First-principles data

[r2SCAN meta-GGA] BaCoTe2O8 (C2/m), (100) surface, 8.4 Å film: conduction band minimum below the vacuum level = 5.0 eV
[DFT-LDA] MgPbSSe (P-6m2), (11-20) surface, 10.0 Å film: conduction band minimum below the vacuum level = 4.2 eV
[r2SCAN meta-GGA] Rb2NbO3F (#107), (1 0 0) slab, t_film = 6.0 Å: conduction band minimum below the vacuum level = 2.8 eV
[r²SCAN+D3(BJ)-ATM] ordered In0.2Ga0.8P0.2As0.8 (#160), (11-20) slab, t_film = 8.1 Å: conduction band minimum below the vacuum level = 3.9 eV